compound	space group	system	theory	remark	result
TiSi2	Fddd, no. 70	free-standing 0.62 nm thick (010) film, with a the shortest axis and c the longest, 9 atomic layers, both faces Si-terminated and cut 0.72 Å above the next Ti layer, with 4.9 Cl atoms/nm² adsorbed in an ordered layer on the top face, 300 K, current along [10-1]	DFT (r2SCAN)	not checked against measurements	width-normalised ballistic conductance for a chemical potential shift of -0.2 eV 3.12 G₀/nm; width-normalised ballistic conductance for a chemical potential shift of -0.1 eV 2.77 G₀/nm; width-normalised ballistic conductance for a chemical potential shift of +0.1 eV 2.70 G₀/nm; width-normalised ballistic conductance for a chemical potential shift of +0.2 eV 3.36 G₀/nm
Cu	Fm-3m, no. 225	free-standing 0.72 nm thick (100) film, 4 atomic layers, with 7.8 H atoms/nm² adsorbed in an ordered layer on the top face, 300 K, current along [011]	DFT (r2SCAN)	not checked against measurements	width-normalised ballistic conductance for a chemical potential shift of -0.2 eV 6.60 G₀/nm; width-normalised ballistic conductance for a chemical potential shift of -0.1 eV 5.72 G₀/nm; width-normalised ballistic conductance for a chemical potential shift of +0.1 eV 6.48 G₀/nm; width-normalised ballistic conductance for a chemical potential shift of +0.2 eV 5.84 G₀/nm
Rh	Fm-3m, no. 225	free-standing 0.44 nm thick (111) film, 2 atomic layers, 300 K, current along [1-21]	PBEsol on rescaled r2SCAN geometries	not checked against measurements; the relaxation wasn't fully converged	width-normalised ballistic conductance for a chemical potential shift of -0.2 eV 12.0 G₀/nm; width-normalised ballistic conductance for a chemical potential shift of -0.1 eV 12.0 G₀/nm; width-normalised ballistic conductance for a chemical potential shift of +0.1 eV 11.4 G₀/nm; width-normalised ballistic conductance for a chemical potential shift of +0.2 eV 11.1 G₀/nm
NiSi2	Fm-3m, no. 225	free-standing 0.62 nm thick (111) film, 6 atomic layers, both faces Si-terminated and cut 0.78 Å above the next Ni layer, 300 K, current along [10-1]	PBEsol on rescaled r2SCAN geometries	not checked against measurements; a slightly lower magnetic state may exist	width-normalised ballistic conductance for a chemical potential shift of -0.2 eV 3.66 G₀/nm; width-normalised ballistic conductance for a chemical potential shift of -0.1 eV 3.80 G₀/nm; width-normalised ballistic conductance for a chemical potential shift of +0.1 eV 5.70 G₀/nm; width-normalised ballistic conductance for a chemical potential shift of +0.2 eV 5.49 G₀/nm
Os	P63/mmc	free-standing 0.65 nm thick (0001) film, 3 atomic layers, 300 K, current along [1-100]	PBEsol + non-self-consistent spin-orbit coupling on rescaled r2SCAN geometries	not checked against measurements	width-normalised ballistic conductance for a chemical potential shift of -0.2 eV 9.98 G₀/nm; width-normalised ballistic conductance for a chemical potential shift of -0.1 eV 11.4 G₀/nm; width-normalised ballistic conductance for a chemical potential shift of +0.1 eV 12.3 G₀/nm; width-normalised ballistic conductance for a chemical potential shift of +0.2 eV 12.4 G₀/nm
CoSi2	Fm-3m	free-standing 3.07 nm thick (111) film, 30 atomic layers, both faces Si-terminated and cut 0.77 Å above the next Co layer, 300 K, current along [10-1]	RPBE on rescaled r2SCAN geometries	not checked against measurements	G_ball/W 29.4 G₀/nm; ballistic conductance per unit area 0.733 ×10¹⁵ S/m²; ballistic conductance per unit area relative to bulk 0.937; conductivity relative to bulk at the same constant relaxation time 0.769
Al3Ti	I4/mmm, no. 139	free-standing 0.79 nm thick (101) film, D022 structure, 9 atomic layers, both faces Al-terminated and cut 0.87 Å above the next Al layer, 300 K, current along [1-1-1]	DFT (r2SCAN)	not checked against measurements	width-normalised ballistic conductance for a chemical potential shift of -0.2 eV 5.11 G₀/nm; width-normalised ballistic conductance for a chemical potential shift of -0.1 eV 4.47 G₀/nm; width-normalised ballistic conductance for a chemical potential shift of +0.1 eV 3.72 G₀/nm; width-normalised ballistic conductance for a chemical potential shift of +0.2 eV 2.73 G₀/nm
Ir	Fm-3m, no. 225	free-standing 1.11 nm thick (111) film, 5 atomic layers, with 7.8 F atoms/nm² adsorbed in an ordered layer on the top face, 300 K, current along [1-21]	DFT (r2SCAN)	not checked against measurements	width-normalised ballistic conductance for a chemical potential shift of -0.2 eV 21.7 G₀/nm; width-normalised ballistic conductance for a chemical potential shift of -0.1 eV 22.1 G₀/nm; width-normalised ballistic conductance for a chemical potential shift of +0.1 eV 20.3 G₀/nm; width-normalised ballistic conductance for a chemical potential shift of +0.2 eV 20.9 G₀/nm
Ag	Fm-3m, no. 225	free-standing 3.08 nm thick (111) film, 13 atomic layers, 300 K, current along [10-1]	PBEsol on rescaled r2SCAN geometries	not checked against measurements	G_ball/W 36.0 G₀/nm; ballistic conductance per unit area 0.918 ×10¹⁵ S/m²; ballistic conductance per unit area relative to bulk 0.992; conductivity relative to bulk at the same constant relaxation time 0.939
Mo	Im-3m, no. 229	free-standing 1.34 nm thick (110) film, 6 atomic layers, 300 K, current along [001]	RPBE on rescaled r2SCAN geometries	not checked against measurements	G_ball/W 23.9 G₀/nm; ballistic conductance per unit area 1.38 ×10¹⁵ S/m²; ballistic conductance per unit area relative to bulk 1.10; conductivity relative to bulk at the same constant relaxation time 0.949
MoSi2	I4/mmm	free-standing 3.13 nm thick (001) film, 24 atomic layers, both faces Si-terminated and cut 1.29 Å above the next Mo layer, 300 K, current along [110]	RPBE on rescaled r2SCAN geometries	not checked against measurements	G_ball/W 7.19 G₀/nm; ballistic conductance per unit area 0.177 ×10¹⁵ S/m²; ballistic conductance per unit area relative to bulk 1.52; conductivity relative to bulk at the same constant relaxation time 1.33
NiSi	Pnma, no. 62	free-standing 1.84 nm thick (010) film, 11 atomic layers, with 3.5 O atoms/nm² adsorbed in an ordered layer on the top face, 300 K, current along [001]	DFT (r2SCAN)	not checked against measurements	G_ball/W 7.98 G₀/nm; ballistic conductance per unit area 0.337 ×10¹⁵ S/m²; ballistic conductance per unit area relative to bulk 0.670; conductivity relative to bulk at the same constant relaxation time 0.376; ballistic conductance ratio G/G_clean (same crystallographic direction) 0.766
NiAl	Pm-3m, no. 221	free-standing 0.74 nm thick (111) film, 9 atomic layers, both faces Al-terminated, with 7.1 O atoms/nm² adsorbed in an ordered layer on the top face, 300 K, current along [1-21]	DFT (r2SCAN)	not checked against measurements	width-normalised ballistic conductance for a chemical potential shift of -0.2 eV 5.16 G₀/nm; width-normalised ballistic conductance for a chemical potential shift of -0.1 eV 4.65 G₀/nm; width-normalised ballistic conductance for a chemical potential shift of +0.1 eV 5.94 G₀/nm; width-normalised ballistic conductance for a chemical potential shift of +0.2 eV 6.88 G₀/nm
Pd2Si	P-62m, no. 189	free-standing 0.55 nm thick (0001) film, 3 atomic layers, both faces Pd/Si-terminated and cut 1.75 Å above the next Pd/Si layer, 300 K, current along [1-100]	RPBE on rescaled r2SCAN geometries	not checked against measurements	width-normalised ballistic conductance for a chemical potential shift of -0.2 eV 2.64 G₀/nm; width-normalised ballistic conductance for a chemical potential shift of -0.1 eV 3.39 G₀/nm; width-normalised ballistic conductance for a chemical potential shift of +0.1 eV 6.40 G₀/nm; width-normalised ballistic conductance for a chemical potential shift of +0.2 eV 6.10 G₀/nm
MoP	P-6m2, no. 187	free-standing 1.75 nm thick (0001) film, 11 atomic layers, both faces Mo-terminated, 300 K, current along [11-20]	PBEsol + non-self-consistent spin-orbit coupling on rescaled r2SCAN geometries	not checked against measurements	G_ball/W 13.8 G₀/nm; ballistic conductance per unit area 0.614 ×10¹⁵ S/m²; ballistic conductance per unit area relative to bulk 0.978; conductivity relative to bulk at the same constant relaxation time 0.618
Ru	P63/mmc, no. 194	free-standing 0.68 nm thick (11-20) film, 5 atomic layers, 300 K, current along [1-100]	PBEsol + non-self-consistent spin-orbit coupling on rescaled r2SCAN geometries	not checked against measurements; functionals differ widely on its moments	width-normalised ballistic conductance for a chemical potential shift of -0.2 eV 6.78 G₀/nm; width-normalised ballistic conductance for a chemical potential shift of -0.1 eV 7.24 G₀/nm; width-normalised ballistic conductance for a chemical potential shift of +0.1 eV 6.90 G₀/nm; width-normalised ballistic conductance for a chemical potential shift of +0.2 eV 6.35 G₀/nm
IrAl	Pm-3m, no. 221	free-standing 0.43 nm thick (111) film, 5 atomic layers, both faces Al-terminated, 300 K, current along [1-21]	PBEsol + non-self-consistent spin-orbit coupling on rescaled r2SCAN geometries	not checked against measurements; very sensitive to the Fermi level	G_ball/W 4.08 G₀/nm; ballistic conductance per unit area 0.733 ×10¹⁵ S/m²; ballistic conductance per unit area relative to bulk 2.36; conductivity relative to bulk at the same constant relaxation time 1.46
Al3Sc	Pm-3m, no. 221	free-standing 0.72 nm thick (110) film, 5 atomic layers, both faces Al-terminated, with 4.2 Cl atoms/nm² adsorbed in an ordered layer on the top face, 300 K, current along [1-10]	DFT (r2SCAN)	not checked against measurements	width-normalised ballistic conductance for a chemical potential shift of -0.2 eV 5.58 G₀/nm; width-normalised ballistic conductance for a chemical potential shift of -0.1 eV 5.35 G₀/nm; width-normalised ballistic conductance for a chemical potential shift of +0.1 eV 4.30 G₀/nm; width-normalised ballistic conductance for a chemical potential shift of +0.2 eV 4.15 G₀/nm
CuAl2	I4/mcm	free-standing 1.41 nm thick (110) film, 13 atomic layers, both faces Al-terminated and cut 1.35 Å above the next Al layer, 300 K, current along [1-1-1]	DFT (r2SCAN)	not checked against measurements	width-normalised ballistic conductance for a chemical potential shift of -0.2 eV 14.4 G₀/nm; width-normalised ballistic conductance for a chemical potential shift of -0.1 eV 14.1 G₀/nm; width-normalised ballistic conductance for a chemical potential shift of +0.1 eV 13.9 G₀/nm; width-normalised ballistic conductance for a chemical potential shift of +0.2 eV 12.9 G₀/nm
W	Im-3m	free-standing 1.79 nm thick (110) film, 8 atomic layers, 300 K, current along [1-1-1]	PBEsol + non-self-consistent spin-orbit coupling on rescaled r2SCAN geometries	not checked against measurements	width-normalised ballistic conductance for a chemical potential shift of -0.2 eV 22.0 G₀/nm; width-normalised ballistic conductance for a chemical potential shift of -0.1 eV 22.4 G₀/nm; width-normalised ballistic conductance for a chemical potential shift of +0.1 eV 24.4 G₀/nm; width-normalised ballistic conductance for a chemical potential shift of +0.2 eV 25.6 G₀/nm
WSi2	I4/mmm, no. 139	free-standing 0.68 nm thick (110) film, 3 atomic layers, with 5.6 H atoms/nm² adsorbed in an ordered layer on the top face, 300 K, current along [1-10]	RPBE on rescaled r2SCAN geometries	not checked against measurements	G_ball/W 3.81 G₀/nm; ballistic conductance per unit area 0.429 ×10¹⁵ S/m²; ballistic conductance per unit area relative to bulk 3.23; conductivity relative to bulk at the same constant relaxation time 1.11; ballistic conductance ratio G/G_clean (same crystallographic direction) 0.521
IrSi	Pnma, no. 62	free-standing 0.55 nm thick (100) film, 6 atomic layers, both faces Si-terminated and cut 1.00 Å above the next Ir layer, 300 K, current along [001]	RPBE on rescaled r2SCAN geometries	not checked against measurements	width-normalised ballistic conductance for a chemical potential shift of -0.2 eV 6.15 G₀/nm; width-normalised ballistic conductance for a chemical potential shift of -0.1 eV 4.40 G₀/nm; width-normalised ballistic conductance for a chemical potential shift of +0.1 eV 3.56 G₀/nm; width-normalised ballistic conductance for a chemical potential shift of +0.2 eV 6.18 G₀/nm
RuAl	Pm-3m	free-standing 1.9 nm thick (110) film, 9 atomic layers, 300 K, current along [1-10]	RPBE on rescaled r2SCAN geometries	not checked against measurements; functionals differ widely on its moments	width-normalised ballistic conductance for a chemical potential shift of -0.2 eV 24.5 G₀/nm; width-normalised ballistic conductance for a chemical potential shift of -0.1 eV 23.5 G₀/nm; width-normalised ballistic conductance for a chemical potential shift of +0.1 eV 20.0 G₀/nm; width-normalised ballistic conductance for a chemical potential shift of +0.2 eV 17.0 G₀/nm
RhAl	Pm-3m, no. 221	free-standing 0.74 nm thick (100) film, 5 atomic layers, both faces Al-terminated, 300 K, current along [010]	PBEsol on rescaled r2SCAN geometries	not checked against measurements; functionals differ widely on its moments	G_ball/W 8.09 G₀/nm; ballistic conductance per unit area 0.844 ×10¹⁵ S/m²; ballistic conductance per unit area relative to bulk 1.75; conductivity relative to bulk at the same constant relaxation time 0.916
Co	P63/mmc	free-standing 0.49 nm thick (11-20) film, 4 atomic layers, 300 K, current along [0001]	r2SCAN on rescaled PBEsol geometries	not checked against measurements	G_ball/W 6.21 G₀/nm; ballistic conductance per unit area 0.972 ×10¹⁵ S/m²; ballistic conductance per unit area relative to bulk 0.711; conductivity relative to bulk at the same constant relaxation time 0.856; G↑/(G↑ + G↓) in the ballistic limit (↑ = majority spin) 58 %
Nb	Im-3m, no. 229	free-standing 0.94 nm thick (110) film, 4 atomic layers, 300 K, current along [001]	PBEsol on rescaled r2SCAN geometries	not checked against measurements	G_ball/W 20.3 G₀/nm; ballistic conductance per unit area 1.69 ×10¹⁵ S/m²; ballistic conductance per unit area relative to bulk 0.856; conductivity relative to bulk at the same constant relaxation time 0.799
TiN	Fm-3m	free-standing 0.61 nm thick (111) film, 5 atomic layers, both faces Ti-terminated, 300 K, current along [1-21]	DFT (r2SCAN)	not checked against measurements; magnetic here, unlike the bulk, perhaps spuriously	G_ball/W 4.98 G₀/nm; ballistic conductance per unit area 0.632 ×10¹⁵ S/m²; ballistic conductance per unit area relative to bulk 0.493; conductivity relative to bulk at the same constant relaxation time 0.228; G↑/(G↑ + G↓) in the ballistic limit (↑ = majority spin) 17 %
RuSi	Pm-3m, no. 221	free-standing 0.42 nm thick (111) film, 5 atomic layers, both faces Si-terminated, 300 K, current along [1-21]	PBEsol on rescaled r2SCAN geometries	not checked against measurements	width-normalised ballistic conductance for a chemical potential shift of -0.2 eV 3.90 G₀/nm; width-normalised ballistic conductance for a chemical potential shift of -0.1 eV 4.21 G₀/nm; width-normalised ballistic conductance for a chemical potential shift of +0.1 eV 5.27 G₀/nm; width-normalised ballistic conductance for a chemical potential shift of +0.2 eV 4.15 G₀/nm
NbAs	I41md, no. 109	free-standing 1.18 nm thick (001) film, 8 atomic layers, unlike faces with the top one Nb-terminated, with 8.3 F atoms/nm² adsorbed in an ordered layer on the top face, 300 K, current along the more conductive in-plane <100> axis	RPBE on rescaled r2SCAN geometries	not checked against measurements	width-normalised ballistic conductance for a chemical potential shift of -0.2 eV 8.76 G₀/nm; width-normalised ballistic conductance for a chemical potential shift of -0.1 eV 8.63 G₀/nm; width-normalised ballistic conductance for a chemical potential shift of +0.1 eV 5.37 G₀/nm; width-normalised ballistic conductance for a chemical potential shift of +0.2 eV 3.65 G₀/nm
Al	Fm-3m	free-standing 0.92 nm thick (111) film, 4 atomic layers, 300 K, current along [1-21]	RPBE on rescaled r2SCAN geometries	not checked against measurements	G_ball/W 16.3 G₀/nm; ballistic conductance per unit area 1.35 ×10¹⁵ S/m²; ballistic conductance per unit area relative to bulk 0.907; conductivity relative to bulk at the same constant relaxation time 0.744
TaAs	I41md, no. 109	free-standing 1.21 nm thick (100) film, 7 atomic layers, 300 K, current along [001]	RPBE on rescaled r2SCAN geometries	not checked against measurements; functionals differ widely on its moments	width-normalised ballistic conductance for a chemical potential shift of -0.2 eV 2.14 G₀/nm; width-normalised ballistic conductance for a chemical potential shift of -0.1 eV 2.38 G₀/nm; width-normalised ballistic conductance for a chemical potential shift of +0.1 eV 1.14 G₀/nm; width-normalised ballistic conductance for a chemical potential shift of +0.2 eV 1.63 G₀/nm
TiAl	P4/mmm, no. 123	free-standing 0.92 nm thick (111) film, indices of the four-atom cell, 4 atomic layers, 300 K, current along [1-10]	PBEsol on rescaled r2SCAN geometries	not checked against measurements; functionals differ widely on its moments	G_ball/W 8.00 G₀/nm; ballistic conductance per unit area 0.674 ×10¹⁵ S/m²; ballistic conductance per unit area relative to bulk 0.760; conductivity relative to bulk at the same constant relaxation time 0.474; G↑/(G↑ + G↓) in the ballistic limit (↑ = majority spin) 42 %